First-principles data

Ni3Ti-type TiPt3
functional: WC
electronic density of states near the Fermi level (within about 0.4 eV): 0.561 states/eV per atom

orthorhombic AgCu2Al3In (Amm2)
functional: mBEEF
electronic density of states near the Fermi level (within about 0.4 eV): 0.352 states/eV per atom

monoclinic MgAl2Nb6C3 (Cm), Cm site ordering, fraction of unlike pairs = 33%
functional: DFT (PBEsol)
electronic density of states near the Fermi level (within about 0.4 eV): 0.427 states/eV per atom
energy measured from that of the Cm ordering with an unlike-pair fraction of 67%: 4.727 meV atom⁻¹

trigonal TiSn2NbSe8 (P3m1)
functional: DFT-LDA
electronic density of states near the Fermi level (within about 0.4 eV): 0.347 states/eV per atom

NiCu4 (P42/m), at 12 GPa
functional: DFT (PBEsol)
electronic density of states near the Fermi level (within about 0.4 eV): 0.461 states/eV per atom

tetragonal Sr4WSnO8 (P4/mmm), [100] axis strained uniaxially by +4.5%
functional: EV93
electronic density of states near the Fermi level (within about 0.4 eV): 0.233 states/eV per atom

trigonal HfSnTe4 (P-3m1), at p = 4 GPa
functional: DFT-LDA
electronic density of states near the Fermi level (within about 0.4 eV): 0.406 states/eV per atom

hexagonal Zr2FeIn3 (P63/mmc), constrained to the Zr2FeAl3 lattice
functional: DFT (PBEsol)
electronic density of states near the Fermi level (within about 0.4 eV): 0.812 states/eV per atom
DOS spin polarization near E_F: 6.71 %
shear modulus (VRH average): 118.3 GPa
VRH Young's modulus: 305.7 GPa
elastic constant C11: 404.1 GPa
elastic constant C12: 183.4 GPa

tetragonal TaWB (P4/mbm)
functional: HISS
electronic density of states near the Fermi level (within about 0.4 eV): 0.280 states/eV per atom
shear modulus (VRH average): 213.9 GPa
VRH Young's modulus: 524.0 GPa
elastic constant C11: 613.0 GPa
elastic constant C12: 127.7 GPa
elastic constant C13: 204.0 GPa

FeSbO4 (I41md), on the lattice of FeBiO4
functional: r2SCAN meta-GGA
remark: doubtful: a missing or small moment may come from starting with too little spin, or none
electronic density of states near the Fermi level (within about 0.4 eV): 0.335 states/eV per atom
largest single-site spin moment (m_max): 3.135 μ_B

PtMoO4 (P2/c)
functional: mTASK
electronic density of states near the Fermi level (within about 0.4 eV): 0.359 states/eV per atom

trigonal Hf2SnV2Se10 (P-3m1)
functional: DFT-LDA
electronic density of states near the Fermi level (within about 0.4 eV): 0.467 states/eV per atom
DOS spin polarization near E_F: 43.81 %
shear modulus (VRH average): 25.65 GPa
VRH Young's modulus: 63.70 GPa
elastic constant C11: 109.5 GPa
elastic constant C12: 25.90 GPa

Ba4TeSI2 (Cmmm)
functional: r2SCAN meta-GGA
electronic density of states near the Fermi level (within about 0.4 eV): 0.413 states/eV per atom
energy relative to the P2/m ordering: 43.45 meV atom⁻¹

monoclinic MnPtSe3S (Pm), 120° spiral magnetic order
functional: optB86b-vdW
electronic density of states near the Fermi level (within about 0.4 eV): 0.466 states/eV per atom
largest single-site spin moment (m_max): 2.768 μ_B
energy difference ΔE with respect to the FM-initialised solution: -12.45 meV per Mn atom

hexagonal Zr3ZnN2 (P63/mmc)
functional: r2SCAN meta-GGA
electronic density of states near the Fermi level (within about 0.4 eV): 0.470 states/eV per atom

rhombohedral Pd3Ni3Ag2AuSn6 (R3)
functional: optPBE-vdW
electronic density of states near the Fermi level (within about 0.4 eV): 0.369 states/eV per atom